Relaxed structures from a DFT study of an In vacancy near the interface of HfO2 on In-terminated InAs(001)

They can include metastable forms and reference structures, such as a clean host or a free molecule. Learned potentials proposed many of the starting structures, and made any amorphous part.

A periodic cell (As40H2Hf42In47O95, charge +2, net moment 1 μB), relaxed in r2SCAN:
226
Lattice="12.2171 0 0 0 12.2171 0 -0.5656 0.4822 28.2393" pbc="T T T"
O 0.874 0.719 0.071
In 5.88 3.225 0.116
In 12.017 2.784 0.226
In 8.579 6.886 0.407
In 9.278 11.894 0.415
In 2.9 0.191 0.665
In 2.779 6.559 0.745
As 10.641 8.006 1.569
As 1.22 4.658 1.684
As 7.274 4.912 1.676
As 10.347 1.623 1.816
As 7.356 10.814 1.797
As 4.57 8.045 1.853
As 4.604 1.717 1.953
As 1.326 10.676 1.971
In 11.95 6.311 3.131
In 8.817 3.334 3.159
In 2.962 3.374 3.238
In 9.018 9.297 3.242
In 12.016 0.134 3.264
In 5.858 6.331 3.42
In 5.988 0.132 3.464
In 2.991 9.336 3.491
As 1.451 1.665 4.648
As 10.359 4.858 4.659
As 1.343 7.715 4.772
As 7.484 7.848 4.85
As 7.436 1.836 4.905
As 10.518 10.84 4.852
As 4.211 4.978 4.97
As 4.462 10.878 5.014
In 12.02 3.258 5.829
In 8.708 12.156 6.181
In 2.826 0.2 6.394
In 5.776 3.37 6.386
In 8.921 6.28 6.39
In 12.07 9.244 6.362
In 5.875 9.199 6.5
As 4.173 7.562 7.648
As 4.31 1.762 7.908
As 7.382 4.794 7.92
As 10.516 7.745 7.894
As 1.348 10.813 7.878
As 7.437 10.797 8.008
As 11.078 2.264 8.148
As 0.628 4.112 8.201
In 2.896 9.196 9.345
In 5.821 0.182 9.395
In 9 3.35 9.424
In 5.775 6.369 9.37
In 2.75 3.148 9.544
In 9.032 9.229 9.504
In -0.098 12.356 9.475
In 11.875 6.231 9.587
As 7.463 1.709 10.769
As 4.252 4.843 10.945
As 4.404 10.747 10.902
As 1.319 7.784 10.985
As 7.372 7.768 10.996
As 10.644 10.73 10.958
As 1.32 1.599 11.101
As 10.317 4.826 11.145
In 8.898 12.235 12.209
In 5.956 3.313 12.265
In 11.901 3.183 12.461
In 2.888 12.241 12.466
In 5.952 9.354 12.589
In 2.764 6.315 12.65
In 8.806 6.323 12.702
In -0.028 9.33 12.745
As 4.535 1.65 13.666
As 10.189 1.658 13.745
As 1.244 4.582 14.047
As 7.737 10.738 13.954
As 7.277 4.664 14.138
As 10.559 7.657 14.174
As 4.28 7.951 14.151
As 1.489 11.001 14.271
In 6.037 12.332 15.128
In 3.111 3.145 15.239
In 11.792 0.423 15.339
In 8.508 2.713 15.521
In 11.508 5.536 15.524
In 5.563 6.102 15.498
In 9.483 9.335 15.867
In 3.237 9.7 15.965
O 10.056 4.129 16.128
O 3.896 4.905 16.066
O 11.081 10.787 16.058
O 5.152 10.803 16.221
O 6.699 1.689 16.445
O 2.731 1.692 16.605
O -0.141 2.006 16.779
H 8.112 9.358 16.906
O 9.434 1.686 17.193
O 1.569 9.24 17.326
O 5.61 6.337 17.646
O 8.429 6.552 17.65
O 10.855 8.367 17.55
O 11.78 5.371 17.687
Hf 10.706 3.224 17.834
O 4.136 9.046 17.819
Hf -0.239 10.134 17.759
Hf 1.459 1.701 18.022
Hf 3.864 5.289 18.079
Hf 5.688 10.364 18.18
Hf 5.842 1.819 18.28
O 4.692 3.359 18.293
O 0.785 11.943 18.276
Hf 10.23 6.714 18.511
O 7.532 11.402 18.537
O 4.909 12.288 18.49
O 2.274 3.911 18.554
O 10.116 10.891 18.622
O 2.292 6.536 18.701
Hf 9.082 0.496 18.814
Hf 7.071 6.809 18.996
O 6.912 8.885 19.01
Hf 2.584 8.671 19.098
O 0.106 3.09 19.201
O 9.746 4.604 19.151
O 7.556 2.037 19.272
Hf 0.766 5.165 19.442
O 10.028 2.133 19.649
O 2.586 1.277 19.681
O 0.461 9.622 19.686
Hf 8.638 9.963 19.735
O 2.897 10.593 19.755
O 9.025 7.779 19.868
O 11.761 6.877 19.966
O 4.358 5.108 20.056
O 7.232 5.08 20.079
Hf 3.46 3.22 20.24
O 4.343 7.904 20.186
O 5.336 10.455 20.24
Hf 8.467 3.508 20.328
O 5.041 1.904 20.419
Hf 1.23 11.515 20.41
Hf 4.239 12.127 20.455
O 11.725 12.526 20.563
O 8.99 11.854 20.762
O 2.136 4.92 20.996
Hf 11.541 2.379 21.104
O 1.844 7.863 21.118
O 10.226 9.539 21.245
Hf -0.054 8.42 21.275
O -0.292 4.545 21.385
Hf 3.465 6.51 21.423
O 6.88 7.307 21.477
Hf 5.614 8.906 21.497
O 7.674 9.766 21.699
O 1.241 2.531 21.816
O 2.654 12.172 21.836
O 5.811 12.357 21.887
O 9.729 3.235 21.997
O 6.976 3.294 22.027
O 8.881 5.853 22.044
Hf 8.878 7.957 22.015
Hf 10.576 11.515 22.085
O 0.412 10.468 22.17
O 3.731 2.927 22.282
Hf 6.902 5.313 22.328
O 4.999 5.616 22.524
Hf 5.512 1.975 22.582
O 10.859 7.444 22.647
O 11.205 1.168 22.712
Hf 10.569 5.107 22.805
O 4.228 8.069 22.78
Hf 1.419 4.474 22.889
Hf 7.164 11.415 23.127
Hf 2.322 1.461 23.218
O 5.588 10.124 23.223
O 2.738 5.88 23.333
O 9.046 12.266 23.43
O 0.093 5.655 23.832
Hf 9.847 1.963 23.968
O 8.614 8.064 23.98
O 10.852 10.625 24.04
O 4.084 1.069 24.101
O 6.698 1.072 24.071
O 11.119 3.523 24.124
O 1.893 3.165 24.327
O 6.861 5.365 24.349
O 1.03 0.441 24.371
Hf 4.541 6.156 24.441
Hf 0.74 10.6 24.358
Hf 4.274 9.274 24.549
O 9.837 5.746 24.68
O 0.399 8.595 24.684
O 2.754 10.597 24.716
Hf 10.605 7.842 24.8
O 8.399 3.044 24.877
O 7.762 10.539 24.94
O 5.77 7.837 25.066
O 3.206 7.666 25.258
O 10.637 0.967 25.528
O 4.15 4.566 25.473
Hf 9.609 11.218 25.624
Hf 11.594 4.821 25.712
Hf 7.488 8.6 25.711
Hf 7.011 1.843 25.916
Hf 8.264 4.898 25.868
O 9.729 9.153 26.044
O 5.063 10.474 26.043
Hf 3.937 12.277 25.984
Hf 1.365 7.377 26.081
O 1.379 5.345 26.184
O 11.538 6.833 26.246
Hf 0.329 0.995 26.298
Hf 2.531 3.674 26.289
O 0.223 11.11 26.315
O 2.426 1.432 26.546
O 8.202 0.494 26.623
O 0.272 3.122 26.579
O 8.099 6.774 26.616
O 5.272 1.335 26.689
O 6.926 3.66 26.954
O 10.045 4.352 26.972
H 2.924 6.714 27.405
O 1.028 8.46 27.725
O 6.936 8.938 27.659
O 10.088 11.209 27.651
O 3.544 11.519 27.867
O 3.329 4.015 28.025
In -0.427 9.997 28.111
In 5.188 10.122 28.198

A periodic cell (As40H2Hf42In47O95, charge +3), relaxed in r2SCAN:
226
Lattice="12.2171 0 0 0 12.2171 0 -0.5656 0.4822 28.2393" pbc="T T T"
In 5.954 3.315 0.237
In 11.793 3.16 0.32
In 8.561 6.937 0.36
In 3.114 0.315 0.508
In 9.326 11.879 0.461
In 2.701 6.705 0.795
As 10.521 8.043 1.635
As 1.184 4.785 1.776
As 7.398 4.929 1.778
As 4.683 8.018 1.789
As 7.331 10.869 1.792
As 10.454 1.592 1.861
As 4.546 1.786 2.066
As 0.947 10.17 2.532
In 11.815 6.351 3.204
In 8.954 3.331 3.298
In 8.926 9.325 3.299
In 2.828 3.384 3.393
In 3.385 9.492 3.447
In 11.947 0.128 3.533
In 6.063 0.208 3.497
In 5.874 6.305 3.473
As 1.08 8.364 4.265
As 1.321 1.756 4.856
As 7.438 1.895 4.93
As 10.499 4.801 4.865
As 7.427 7.865 4.913
As 10.237 10.95 4.94
As 4.146 5.027 5.025
As 4.58 11.005 5.127
In 11.933 9.454 6.312
In 2.831 0.275 6.448
In 5.769 3.419 6.362
In 8.952 6.301 6.399
In 8.863 0.308 6.506
In -0.093 3.355 6.473
In 5.934 9.238 6.647
As 4.166 7.59 7.646
As 1.527 5.035 7.682
As 4.346 1.819 7.936
As 10.545 1.758 7.901
As 7.375 4.84 7.92
As 10.543 7.818 7.859
As 1.353 10.837 7.865
As 7.467 10.888 8.028
In 5.833 0.21 9.435
In 8.99 3.311 9.36
In 2.752 3.413 9.371
In -0.105 6.291 9.396
In 5.787 6.433 9.379
In 2.916 9.232 9.357
In -0.185 12.352 9.402
In 9.047 9.286 9.504
As 7.44 1.771 10.803
As 1.296 1.745 10.851
As 10.45 4.856 10.91
As 4.389 10.801 10.913
As 4.291 4.9 10.962
As 7.402 7.814 10.985
As 1.332 7.861 10.996
As 10.656 10.754 10.989
In 8.902 12.29 12.206
In 5.965 3.375 12.298
In 2.806 12.376 12.343
In 11.934 3.23 12.374
In 8.92 6.306 12.573
In 2.791 6.37 12.636
In 5.961 9.391 12.597
In -0.01 9.382 12.771
As 4.499 1.689 13.618
As 10.222 1.725 13.704
As 1.255 4.612 14.001
As 7.73 10.8 13.951
As 7.343 4.721 14.106
As 10.59 7.658 14.133
As 4.305 7.978 14.156
As 1.512 11.092 14.217
In 5.991 12.376 15.112
In 3.106 3.17 15.227
In 11.789 0.452 15.317
In 8.514 2.741 15.502
In 11.526 5.535 15.506
In 5.597 6.118 15.501
In 9.495 9.335 15.832
In 3.243 9.734 15.943
O 11.1 10.79 16.011
O 10.069 4.143 16.119
O 3.929 4.908 16.058
O 5.137 10.843 16.217
O 6.68 1.72 16.427
O 2.746 1.716 16.599
O -0.133 2.011 16.776
H 8.117 9.325 16.861
O 9.434 1.703 17.158
O 1.583 9.255 17.288
O 10.864 8.359 17.517
O 5.616 6.337 17.648
O 8.428 6.538 17.631
O 11.79 5.359 17.675
Hf -0.234 10.133 17.721
Hf 10.713 3.23 17.824
O 4.142 9.055 17.801
Hf 1.471 1.711 18.013
Hf 3.874 5.282 18.075
Hf 5.685 10.376 18.171
Hf 5.841 1.821 18.271
O 4.69 3.357 18.309
O 0.798 11.943 18.255
Hf 10.232 6.704 18.478
O 7.534 11.398 18.479
O 4.908 12.295 18.505
O 2.278 3.906 18.553
O 10.118 10.88 18.562
O 2.3 6.532 18.697
Hf 9.083 0.489 18.764
Hf 7.082 6.808 18.99
O 6.912 8.885 18.988
O 9.747 4.598 19.145
Hf 2.592 8.673 19.073
O 0.109 3.092 19.203
O 7.558 2.028 19.257
Hf 0.77 5.161 19.436
O 10.031 2.122 19.63
O 0.473 9.617 19.649
O 2.583 1.268 19.681
Hf 8.642 9.957 19.696
O 9.026 7.76 19.843
O 2.911 10.585 19.762
O 11.757 6.864 19.941
O 4.355 5.106 20.058
O 7.235 5.064 20.072
O 4.342 7.91 20.177
O 5.356 10.465 20.24
Hf 3.454 3.22 20.251
Hf 8.477 3.488 20.317
O 5.036 1.907 20.443
Hf 1.232 11.516 20.37
Hf 4.243 12.128 20.469
O 11.724 12.53 20.537
O 8.998 11.836 20.681
O 2.132 4.913 20.996
Hf 11.547 2.362 21.096
O 1.835 7.856 21.102
Hf -0.065 8.407 21.232
O 10.232 9.526 21.19
O -0.29 4.54 21.402
Hf 3.453 6.514 21.406
O 6.887 7.303 21.442
Hf 5.624 8.909 21.484
O 7.689 9.762 21.689
O 1.252 2.536 21.809
O 2.633 12.173 21.841
O 5.792 12.354 21.924
O 9.74 3.204 21.998
O 6.984 3.282 22.023
O 8.883 5.837 22.044
Hf 8.887 7.953 21.99
Hf 10.55 11.512 22.033
O 0.405 10.461 22.131
O 3.719 2.923 22.314
Hf 6.899 5.307 22.278
O 5.001 5.628 22.506
Hf 5.515 1.977 22.6
O 10.864 7.43 22.631
O 11.26 1.142 22.723
Hf 10.563 5.082 22.813
O 4.211 8.064 22.765
Hf 1.418 4.464 22.896
Hf 2.302 1.457 23.212
O 5.6 10.091 23.227
Hf 7.165 11.412 23.166
O 2.738 5.867 23.327
O 9.023 12.317 23.29
Hf 9.844 1.923 23.948
O 0.086 5.627 23.858
O 10.782 10.569 23.943
O 8.607 8.026 23.957
O 4.063 1.057 24.108
O 6.691 1.062 24.111
O 11.113 3.494 24.15
O 6.852 5.338 24.323
Hf 0.69 10.55 24.266
O 1.82 3.142 24.374
Hf 4.545 6.148 24.419
Hf 4.246 9.237 24.523
O 1.092 12.622 24.453
O 9.835 5.717 24.694
O 0.398 8.562 24.671
O 2.704 10.531 24.722
Hf 10.603 7.803 24.792
O 8.427 3.006 24.925
O 7.834 10.556 24.935
O 5.758 7.822 25.041
O 3.194 7.62 25.273
O 4.171 4.536 25.436
O 10.648 0.937 25.516
Hf 11.604 4.764 25.719
Hf 7.493 8.618 25.653
Hf 9.742 11.156 25.708
Hf 8.203 4.897 25.83
Hf 3.944 12.232 25.923
Hf 7.043 1.788 25.97
O 9.704 9.085 26.037
O 5.07 10.473 25.98
Hf 1.348 7.369 26.103
O -0.088 11.033 26.109
O 1.363 5.286 26.224
O 11.557 6.789 26.242
Hf 0.345 0.967 26.295
Hf 2.6 3.686 26.293
O 2.463 1.483 26.586
O 8.028 6.761 26.602
O 5.304 1.204 26.696
O 8.268 12.666 26.666
O 0.162 3.001 26.823
O 6.913 3.629 26.971
O 10.016 4.453 27.012
H 2.818 6.7 27.474
O 6.942 8.978 27.605
O 1.042 8.58 27.698
O 10.13 11.126 27.77
O 3.516 11.44 27.828
O 3.42 4.001 28.022
In 5.244 10.168 28.145
In -0.133 10.331 28.14
O 0.597 12.497 28.197

A periodic cell (As40H2Hf42In47O95, charge +3), relaxed in r2SCAN:
226
Lattice="12.2171 0 0 0 12.2171 0 -0.5656 0.4822 28.2393" pbc="T T T"
O 0.809 0.697 0.03
In 5.835 3.167 0.097
In 11.946 2.719 0.169
In 8.466 6.853 0.413
In 9.272 11.917 0.418
In 2.813 0.16 0.658
In 2.708 6.587 0.738
As 10.568 7.979 1.543
As 1.211 4.609 1.625
As 7.223 4.855 1.719
As 4.569 8.012 1.814
As 7.336 10.825 1.783
As 10.329 1.629 1.854
As 4.505 1.707 1.957
As 1.194 10.643 1.987
In 11.527 5.927 2.808
In 8.784 3.302 3.248
In 8.946 9.273 3.227
In 3.18 9.659 3.214
In 11.993 0.173 3.339
In 2.842 3.286 3.28
In 5.98 0.168 3.429
In 5.83 6.33 3.419
As 1.335 1.721 4.796
As 10.415 4.731 4.825
As 7.451 7.82 4.848
As 10.369 10.896 4.804
As 7.4 1.79 4.913
As 4.226 4.865 5.004
As 4.471 10.918 5.047
In 12.081 3.272 6.319
As 2.764 6.392 6.346
In 2.816 0.247 6.388
In 8.915 0.224 6.423
In 8.918 6.28 6.36
In 5.841 3.274 6.46
In 5.941 9.257 6.46
In 11.678 9.639 6.649
As 1.459 4.865 7.848
As 4.347 1.706 7.944
As 10.573 1.713 7.867
As 7.435 4.766 7.918
As 4.317 7.62 7.866
As 10.482 7.733 7.918
As 1.391 10.823 7.895
As 7.47 10.813 7.974
In 9.026 3.235 9.369
In -0.188 12.345 9.431
In 5.877 12.355 9.427
In 2.891 3.271 9.483
In 5.9 6.213 9.508
In -0.127 6.338 9.501
In 2.857 9.223 9.466
In 8.991 9.26 9.541
As 7.457 1.717 10.803
As 1.291 1.714 10.895
As 10.462 4.811 10.926
As 4.413 10.766 10.934
As 7.39 7.77 11.034
As 10.649 10.717 10.983
As 4.305 4.832 11.061
As 1.33 7.842 11.099
In 8.918 12.25 12.204
In 6.001 3.29 12.347
In 11.925 3.203 12.409
In 2.827 12.342 12.356
In 8.935 6.272 12.599
In 5.959 9.358 12.632
In 2.785 6.334 12.713
In -0.034 9.385 12.819
As 4.503 1.643 13.66
As 10.212 1.69 13.718
As 1.252 4.571 14.042
As 7.752 10.765 13.96
As 7.358 4.694 14.125
As 10.577 7.647 14.169
As 4.301 7.963 14.191
As 1.511 11.092 14.242
In 6.027 12.34 15.112
In 3.123 3.151 15.245
In 11.792 0.443 15.325
In 8.526 2.721 15.506
In 11.526 5.536 15.52
In 5.614 6.103 15.496
In 9.47 9.344 15.84
In 3.235 9.74 15.956
O 11.081 10.792 16.034
O 10.072 4.137 16.125
O 3.932 4.911 16.05
O 5.151 10.814 16.216
O 6.693 1.707 16.421
O 2.752 1.701 16.617
O -0.131 2.018 16.773
H 8.12 9.344 16.907
O 9.441 1.688 17.175
O 1.571 9.267 17.302
O 10.86 8.373 17.541
O 5.621 6.347 17.641
O 8.43 6.558 17.644
O 11.786 5.378 17.683
Hf -0.246 10.143 17.739
Hf 10.713 3.229 17.826
O 4.134 9.057 17.812
Hf 1.464 1.709 18.018
Hf 3.87 5.306 18.064
Hf 5.686 10.372 18.173
Hf 5.84 1.828 18.257
O 4.699 3.376 18.294
O 0.784 11.954 18.273
O 2.28 3.925 18.542
Hf 10.232 6.721 18.497
O 7.532 11.406 18.521
O 4.91 12.297 18.482
O 10.116 10.898 18.609
O 2.292 6.549 18.689
Hf 9.081 0.502 18.794
Hf 7.076 6.819 18.993
O 6.908 8.891 19.01
O 9.743 4.607 19.143
Hf 2.583 8.683 19.081
O 7.555 2.043 19.249
O 0.11 3.1 19.199
Hf 0.771 5.173 19.432
O 10.028 2.135 19.637
O 2.59 1.294 19.681
O 0.463 9.626 19.67
Hf 8.636 9.971 19.723
O 2.898 10.604 19.744
O 9.025 7.782 19.864
O 4.359 5.132 20.044
O 11.757 6.878 19.957
O 7.231 5.087 20.081
Hf 3.474 3.236 20.222
O 4.333 7.921 20.185
O 5.337 10.468 20.237
Hf 8.464 3.511 20.311
O 5.049 1.913 20.412
Hf 1.227 11.518 20.394
Hf 4.239 12.14 20.445
O 11.724 12.533 20.563
O 8.987 11.861 20.747
O 2.139 4.92 20.99
Hf 11.536 2.385 21.095
O 1.836 7.865 21.113
O 10.22 9.546 21.234
Hf -0.062 8.421 21.254
O -0.296 4.554 21.386
Hf 3.456 6.522 21.418
O 6.874 7.317 21.472
Hf 5.607 8.916 21.489
O 7.67 9.775 21.7
O 1.225 2.537 21.821
O 2.652 12.175 21.828
O 5.806 12.366 21.888
O 9.719 3.243 21.987
O 6.975 3.297 22.024
Hf 8.872 7.968 22.007
O 8.871 5.867 22.053
Hf 10.566 11.522 22.069
O 0.406 10.47 22.159
O 3.727 2.924 22.272
Hf 6.894 5.32 22.309
O 4.991 5.62 22.518
Hf 5.511 1.985 22.575
O 10.853 7.452 22.64
O 11.185 1.176 22.706
Hf 10.561 5.113 22.798
O 4.22 8.076 22.782
Hf 1.413 4.479 22.88
Hf 7.151 11.417 23.124
Hf 2.32 1.467 23.199
O 5.579 10.13 23.222
O 2.731 5.888 23.333
O 9.031 12.265 23.425
O 0.083 5.658 23.833
Hf 9.818 1.974 23.944
O 8.614 8.073 23.984
O 10.839 10.624 24.025
O 4.073 1.078 24.113
O 6.684 1.074 24.08
O 11.091 3.53 24.124
O 1.021 0.439 24.347
O 1.881 3.166 24.32
O 6.848 5.374 24.344
Hf 0.733 10.6 24.322
Hf 4.538 6.159 24.434
Hf 4.266 9.284 24.543
O 9.824 5.753 24.685
O 0.398 8.597 24.672
O 2.739 10.597 24.719
Hf 10.605 7.845 24.787
O 8.376 3.047 24.881
O 7.759 10.538 24.947
O 5.767 7.852 25.063
O 3.21 7.668 25.269
O 10.61 0.976 25.513
O 4.142 4.569 25.468
Hf 9.603 11.225 25.608
Hf 11.58 4.828 25.704
Hf 7.489 8.596 25.702
Hf 6.994 1.849 25.919
Hf 8.239 4.902 25.853
O 9.752 9.161 26.048
O 5.053 10.509 26.033
Hf 3.918 12.304 25.983
Hf 1.36 7.377 26.056
O 1.37 5.351 26.173
O 11.533 6.839 26.242
Hf 0.309 1.004 26.25
Hf 2.519 3.68 26.277
O 0.186 11.117 26.284
O 2.401 1.435 26.548
O 8.185 0.505 26.635
O 0.259 3.126 26.562
O 8.075 6.771 26.629
O 5.246 1.369 26.717
O 6.907 3.67 26.962
O 10.033 4.343 26.974
H 2.89 6.711 27.424
O 1.002 8.47 27.712
O 6.902 8.932 27.655
O 10.054 11.198 27.66
O 3.514 11.521 27.875
O 3.299 4.037 28.02
In -0.471 9.977 28.028
In 5.198 10.168 28.163

A periodic cell (As40H2Hf42In47O95, charge +3), relaxed in r2SCAN:
226
Lattice="12.2171 0 0 0 12.2171 0 -0.5656 0.4822 28.2393" pbc="T T T"
In 5.915 3.266 0.167
In 11.822 3.17 0.31
In 8.546 6.887 0.368
In 9.288 11.885 0.423
In 3.093 0.268 0.524
In 2.719 6.728 0.775
As 10.536 8.106 1.461
As 7.328 4.905 1.703
As 10.439 1.598 1.807
As 1.197 4.811 1.753
As 4.7 8.016 1.796
As 7.335 10.865 1.793
As 4.597 1.745 2.005
As 1.068 10.233 2.476
In 11.805 6.477 3.046
In 8.925 3.355 3.165
In 8.973 9.304 3.229
In 2.964 3.455 3.262
In 11.985 0.134 3.406
In 3.443 9.554 3.429
In 6.078 0.219 3.498
In 5.876 6.273 3.459
As 1.132 8.387 4.215
As 1.468 1.708 4.647
As 10.409 4.942 4.674
As 7.463 1.965 4.927
As 7.462 7.869 4.861
As 10.336 10.94 4.892
As 4.142 5.06 5.015
As 4.624 11.028 5.16
In 12.073 3.34 5.838
In 12.007 9.426 6.292
In 8.616 12.275 6.266
In 2.823 0.281 6.43
In 5.748 3.467 6.361
In 8.922 6.325 6.401
In 5.934 9.211 6.582
As 4.161 7.609 7.645
As 10.576 7.798 7.839
As 4.342 1.821 7.919
As 7.379 4.845 7.928
As 1.357 10.854 7.872
As 11.082 2.293 8.135
As 7.456 10.838 8.085
As 0.638 4.137 8.225
In 5.808 0.221 9.433
In 9 3.385 9.412
In 5.765 6.442 9.366
In 2.901 9.232 9.355
In -0.089 0.178 9.476
In 9.095 9.251 9.51
In 2.773 3.187 9.562
In 11.888 6.281 9.578
As 7.477 1.741 10.773
As 4.271 4.886 10.948
As 4.393 10.774 10.917
As 1.331 7.812 10.986
As 7.401 7.799 10.986
As 10.677 10.759 10.977
As 1.339 1.627 11.101
As 10.329 4.859 11.126
In 8.896 12.255 12.217
In 5.964 3.346 12.271
In 11.912 3.212 12.451
In 2.879 12.261 12.491
In 5.959 9.373 12.587
In 2.769 6.333 12.661
In 8.812 6.339 12.698
In -0.02 9.348 12.768
As 4.55 1.663 13.656
As 10.2 1.682 13.733
As 1.256 4.593 14.046
As 7.742 10.746 13.953
As 7.288 4.681 14.144
As 4.297 7.957 14.148
As 10.57 7.654 14.168
As 1.492 11.008 14.284
In 6.03 12.335 15.136
In 3.119 3.143 15.241
In 11.772 0.426 15.347
In 8.505 2.717 15.524
In 11.511 5.529 15.525
In 5.564 6.103 15.513
In 9.487 9.319 15.875
In 3.239 9.693 15.966
O 11.086 10.772 16.039
O 10.058 4.125 16.128
O 3.902 4.896 16.072
O 5.147 10.805 16.221
O 6.693 1.688 16.451
O 2.736 1.685 16.6
O -0.137 1.998 16.781
H 8.098 9.329 16.888
O 9.436 1.678 17.177
O 1.571 9.217 17.314
O 10.852 8.346 17.536
O 8.422 6.526 17.637
O 11.781 5.346 17.686
O 5.603 6.323 17.656
Hf -0.234 10.115 17.743
Hf 10.707 3.213 17.835
O 4.134 9.035 17.815
Hf 1.464 1.69 18.018
Hf 3.865 5.263 18.091
Hf 5.684 10.354 18.179
Hf 5.835 1.803 18.287
O 4.682 3.337 18.304
O 0.791 11.924 18.257
Hf 10.223 6.688 18.494
O 7.528 11.384 18.503
O 4.902 12.274 18.506
O 2.27 3.885 18.564
O 10.111 10.867 18.587
O 2.291 6.511 18.711
Hf 9.078 0.475 18.788
Hf 7.074 6.792 18.995
O 6.907 8.867 18.999
Hf 2.581 8.652 19.093
O 0.102 3.072 19.207
O 9.742 4.586 19.153
O 7.553 2.013 19.273
Hf 0.761 5.145 19.447
O 10.024 2.113 19.642
O 2.573 1.246 19.686
O 0.464 9.603 19.667
Hf 8.636 9.939 19.711
O 2.899 10.569 19.768
O 9.017 7.744 19.852
O 11.752 6.852 19.953
O 7.227 5.05 20.073
O 4.349 5.078 20.07
O 4.337 7.884 20.182
O 5.342 10.441 20.243
Hf 3.437 3.199 20.262
Hf 8.47 3.477 20.329
O 5.024 1.889 20.44
Hf 1.227 11.504 20.387
Hf 4.234 12.105 20.47
O 11.716 12.514 20.537
O 8.985 11.823 20.714
O 2.125 4.9 21.005
Hf 11.543 2.348 21.102
O 1.832 7.842 21.112
O 10.226 9.51 21.201
Hf -0.07 8.393 21.25
O -0.296 4.523 21.4
Hf 3.449 6.495 21.419
O 6.878 7.284 21.449
Hf 5.616 8.889 21.489
O 7.681 9.742 21.692
O 1.252 2.519 21.809
O 2.632 12.157 21.848
O 5.792 12.336 21.909
O 9.736 3.191 22.005
O 6.976 3.268 22.022
O 8.874 5.817 22.044
Hf 8.879 7.933 21.998
Hf 10.552 11.494 22.047
O 0.403 10.453 22.138
O 3.716 2.91 22.318
Hf 6.887 5.293 22.285
O 4.991 5.612 22.519
Hf 5.509 1.957 22.591
O 10.854 7.412 22.634
O 11.256 1.127 22.724
Hf 10.56 5.073 22.812
O 4.205 8.053 22.768
Hf 1.412 4.45 22.903
Hf 7.167 11.393 23.149
Hf 2.3 1.443 23.221
O 5.595 10.083 23.224
O 2.733 5.85 23.339
O 9.037 12.286 23.34
O 0.084 5.621 23.852
O 10.79 10.54 23.945
Hf 9.849 1.917 23.956
O 8.601 8.015 23.961
O 4.064 1.039 24.103
O 6.692 1.053 24.085
O 11.123 3.485 24.145
O 6.843 5.327 24.326
Hf 0.698 10.54 24.284
O 1.823 3.129 24.374
Hf 4.537 6.131 24.436
Hf 4.25 9.227 24.527
O 1.087 12.612 24.457
O 9.834 5.707 24.689
O 0.398 8.547 24.659
O 2.71 10.524 24.728
Hf 10.596 7.806 24.794
O 8.426 3.006 24.909
O 7.814 10.539 24.927
O 5.755 7.809 25.046
O 3.193 7.613 25.271
O 10.652 0.936 25.518
O 4.16 4.527 25.468
Hf 11.599 4.763 25.714
Hf 7.487 8.608 25.666
Hf 9.719 11.162 25.672
Hf 8.205 4.893 25.826
Hf 7.027 1.793 25.937
Hf 3.942 12.223 25.928
O 9.699 9.093 26.034
O 5.075 10.466 25.983
Hf 1.343 7.362 26.097
O -0.068 11.017 26.124
O 1.354 5.285 26.218
O 11.547 6.788 26.238
Hf 0.341 0.945 26.311
Hf 2.57 3.669 26.307
O 8.241 0.455 26.629
O 2.456 1.462 26.591
O 8.037 6.754 26.591
O 5.29 1.223 26.686
O 0.178 3.002 26.814
O 6.908 3.627 26.948
O 10.018 4.443 27.008
H 2.836 6.704 27.46
O 6.934 8.955 27.613
O 1.034 8.57 27.687
O 10.112 11.182 27.72
O 3.524 11.425 27.828
O 3.363 4.003 28.043
In 5.24 10.142 28.148
In -0.219 10.279 28.153
O 0.569 12.516 28.221
